Simulation summary

Crystal; Symmetry; Theory; Remark; E_f [eV per atom]
monoclinic LiPbCl3; Pm; SevenNet-0 (machine-learned potential); -; -1.47
Cd3Zn4Te7; R3m; mBEEF; doubtful: it includes the strain energy of another functional's geometry; -0.52
triclinic SrAgBr6; P-1; LDA; -; -1.41
hexagonal HfCuIn; P6_3mc; PBEsol; -; -0.19
half-Heusler YPdSb; -; RPA@r2SCAN; -; -1.26
trigonal CaScCu2Pb2; P-3m1; PET-OMat-S (machine-learned potential); -; -0.30
triclinic AuGaSe2; P1; HSE06+D3(BJ); doubtful: it includes the strain energy of another functional's geometry; -0.25
hexagonal YAgZn; P-6m2; HSE06; doubtful: it includes the strain energy of another functional's geometry; -0.34
tetragonal Sr2GaTaO6; I4/m; r²SCAN; -; -3.05
triclinic Sr4BrCl3I4; P1; HSE06; doubtful: it includes the strain energy of another functional's geometry; -2.24
cubic LiTeF6; Fm-3m; r²SCAN; -; -2.32
orthorhombic CaInI3; Cmcm; r²SCAN; -; -1.46